HSE06 ΔSCF on r²SCAN geometries predicts that the N–O complex (N_Si–O_i) in Si (charge -1, atom: O with 2 Si at 1.62 to 1.64 Å, part of the defect) (remark: such values missed their lab check; one k-point can split like atoms by about 0.3 eV) has an O 1s core-level binding energy shift relative to interstitial O in charge state 0 of 0.00 eV.

HSE06 ΔSCF on r²SCAN geometries gives an O atom (neighbours Ga at 1.77 Å (which has 4 O), Ga at 1.79 Å (5 O)) in gallium zinc oxide (amorphous, 5 Ga per 1 Zn) (defect-free quenched configuration #1) (remark: not checked against measurements; a learned potential made the glass) an O 1s chemical shift in binding energy, referenced to the average of all O sites in the defect-free film of -1.02 eV.

r²SCAN ΔSCF on HSE06 geometries gives an O atom (bonded to 1 Si at 1.71 Å and 2 Al at 1.84 to 2.07 Å; 4.3 Å from the defect's centre; 0.9 Å into the amorphous Al2O3 from the interface) at an O vacancy (charge +2; 0.5 Å into the amorphous SiO2 from the interface) in a stack of amorphous Al2O3 film on amorphous SiO2 (remark: atoms' shifts narrowly missed their lab check; one small model of the interface) a XPS binding-energy shift of O 1s from the same atom's defect-free value of 2.29 eV.

r²SCAN ΔSCF predicts that interstitial H in monoclinic HfO2 (space group P21/c) (charge -1, atom: O with 4 Hf at 2.09 to 2.30 Å, 2.2 Å from the defect) (remark: such values missed their lab check) has an oxygen 1s core-electron binding energy minus its value at the same site in the defect-free lattice of -0.56 eV, an O 1s BE shift referenced to the mean over O sites in the pristine host of -0.31 eV, an initial-state component of the oxygen 1s XPS chemical shift, referenced to the same crystallographic site in the defect-free host of -0.52 eV and a final-state relaxation contribution to the O 1s BE shift from the perfect-lattice value at the same site of -0.04 eV.

HSE06 ΔSCF on r²SCAN geometries gives an O atom (neighbours In at 2.05 Å (which has 4 O), In at 2.14 Å (4 O), In at 2.24 Å (6 O), In at 2.51 Å (6 O); 1.92 Å from the defect) at an O vacancy holding one H (charge -1; as H on metal; the missing O was bonded to 3 In; nearest metals In at 1.8 Å, In at 1.9 Å, In at 2.2 Å, In at 3.5 Å and In at 3.5 Å) in am-In2O3 (remark: not checked against measurements; a learned potential made the glass; it may ionize in a larger cell; metals trap two of the electrons, and in HSE06 such forms are almost never as stable as charge +1; without the cell's charged background, about 0.2 eV higher per unit of positive charge) an O 1s chemical shift in binding energy, referenced to the average of all O sites in the defect-free film of -0.34 eV.

r²SCAN ΔSCF gives an O atom (neighbours Zn at 2.00 Å (which has 4 O), In at 2.06 Å (4 O), In at 2.18 Å (6 O), In at 2.33 Å (6 O); 3.22 Å from the defect) at an O vacancy (charge 0; the missing O was bonded to 3 In and 1 Zn; nearest metals In at 1.8 Å, Zn at 2.4 Å, In at 2.6 Å, In at 2.7 Å and In at 3.0 Å) in amorphous In-Zn oxide (In:Zn = 5:1) (remark: not checked against measurements; a learned potential made the glass; it may ionize in a larger cell) an O 1s chemical shift in binding energy, referenced to the average of all O sites in the defect-free film of 0.51 eV.

HSE06 ΔSCF gives an O atom (bonded to 4 Hf at 2.09 to 2.44 Å; 2.7 Å from the defect's centre; 2.5 Å into the monoclinic HfO2 from the interface) at an O vacancy (charge -2; 1.8 Å into the monoclinic HfO2 from the interface) in a stack of HfO2 (monoclinic, (001) orientation) on SiO2 (amorphous) (remark: atoms' shifts narrowly missed their lab check; one small model of the interface) a XPS binding-energy shift of O 1s from the same atom's defect-free value of -0.43 eV.

r²SCAN ΔSCF gives an O atom (neighbours Ga at 1.80 Å (which has 4 O), Zn at 1.94 Å (4 O), In at 2.12 Å (5 O); 2.45 Å from the defect) at interstitial H (charge -1; as H on metal; nearest metals Ga at 1.6 Å, Ga at 2.1 Å, Ga at 3.1 Å, In at 3.2 Å and In at 3.2 Å) in amorphous 3:1:1 indium-gallium-zinc oxide (remark: not checked against measurements; a learned potential made the glass; usually not the lowest form at this charge; without the cell's charged background, about 0.2 eV higher per unit of positive charge) an O 1s chemical shift in binding energy, referenced to the average of all O sites in the defect-free film of -0.44 eV.

LAK ΔSCF on r²SCAN geometries gives an O atom (of a hydroxyl; neighbours In at 2.24 Å (which has 6 O), In at 2.25 Å (6 O), In at 2.46 Å (5 O); H at 0.972 Å; 0.97 Å from the defect) at an O vacancy holding two H (charge +2; as one H on metal and a hydroxyl; the missing O was bonded to 4 In; nearest metals In at 2.1 Å, In at 2.2 Å, In at 2.3 Å, In at 2.7 Å and In at 3.6 Å) in amorphous 4:1:1 indium-gallium-zinc oxide (remark: a learned potential made the glass; includes a lasting rearrangement of the glass; without the cell's charged background, about 0.2 eV higher per unit of positive charge) an O 1s chemical shift in binding energy, referenced to the average of all O sites in the defect-free film of 1.96 eV.

HSE06 ΔSCF on r²SCAN geometries gives an In-on-Zn antisite in InGaZnO4 (space group P2/m, no. 10) (Ga and Zn ordered in rows, charge +1, atom: O with 4 In at 2.06 to 2.19 Å, 2.1 Å from the defect) (remark: such values missed their lab check) an oxygen 1s core-electron binding energy minus its value at the same site in the defect-free lattice of 0.71 eV and an O 1s BE shift referenced to the mean over O sites in the pristine host of 0.47 eV.

HSE06 ΔSCF predicts that an O atom (bonded to 3 Al at 1.74 to 1.90 Å; 2.5 Å from the defect's centre; 5.1 Å into the amorphous Al2O3 from the interface) at an O vacancy (charge 0; 5.1 Å into the amorphous Al2O3 from the interface) in a stack of amorphous Al2O3 film on amorphous InGaZnO4 (remark: atoms' shifts narrowly missed their lab check; one small model of the interface; the band offset between the layers probably has the wrong sign) has an O 1s binding energy shift relative to the average inside the defect-free amorphous InGaZnO4 of -0.10 eV.

r²SCAN ΔSCF on r²SCAN+rVV10 geometries gives an O atom (in C2H6GaO; bonded to H and Ga; accepting an H bond from O) of the adsorbed product of the step O-GaEt2* + H2O → O-GaEt(OH)* + C2H6 (earlier: GaEt3 binds at O-H and loses Et as C2H6) on OH-terminated α-cristobalite SiO2(101) bearing 4.9 single Si–OH groups per square nanometer (θ = 0.61 nm⁻²) (remark: not checked against measurements; the product may have lower forms) a shift in O 1s core ionisation energy relative to oxygen attached to 2 H in H2O gas of -2.26 eV, an O 1s BE shift, initial-state part (reference: O bonded to 2 H in gas-phase H2O) of 0.12 eV and a final-state contribution to the O 1s core-level shift relative to O bonded to 2 H in gas-phase H2O of -2.38 eV.

r²SCAN ΔSCF on HSE06 geometries gives an O atom (bonded to 1 H at 0.97 Å, 1 Zn at 2.14 Å and 2 In at 2.24 to 2.34 Å; bonded to the added H; 2.3 Å into the amorphous InGaZnO4 from the interface) at a Ga vacancy with added H (charge +1; spin moment 1 μB; 2.8 Å into the amorphous InGaZnO4 from the interface) in a stack of amorphous SiO2 film on amorphous InGaZnO4 (remark: atoms' shifts narrowly missed their lab check; one small model of the interface; the mean of any spin-split line; includes a wider rearrangement of the stack) a XPS binding-energy shift of O 1s from the same atom's defect-free value of 1.32 eV.

HSE06 ΔSCF gives an O atom (bonded to 2 Si at 1.62 to 1.64 Å with an angle of 145°; 4.3 Å from the defect's centre; 0.9 Å into the amorphous SiO2 from the interface) at an O vacancy (charge 0; 0.9 Å into the Si from the interface) in a stack of Si(001) with an overlayer of SiO2 (model 2) (remark: atoms' shifts narrowly missed their lab check; one small model of the interface) an O 1s binding energy shift relative to the average inside the defect-free amorphous SiO2 of -0.45 eV.

RPBE ΔSCF on r²SCAN+rVV10 geometries gives an O atom (in C5H7O2; bonded to C, and to Ru of the surface; O-C 1.31 Å, O-surface Ru 2.03 Å) of the adsorbed product of the step Cu(acac)2 → Cu(acac)* + acac* on Ru(0001) (clean surface) (θ = 0.99 nm⁻²) (remark: not checked against measurements; the product may have lower forms) an oxygen 1s core-electron binding energy shift (ΔCEBE) from O bonded to 2 H in gaseous H2O, after addition of the work function of the surface without adsorbate of -4.50 eV.

HSE06 ΔSCF on r²SCAN geometries gives the O–vacancy complex (O_N–V_Si) in sinoite (Si2N2O) (charge -3, atom: O with 2 Si at 1.60 Å, part of the defect) (remark: such values missed their lab check) a binding-energy shift of the O 1s photoemission peak from its position in the defect-free material of -1.94 eV.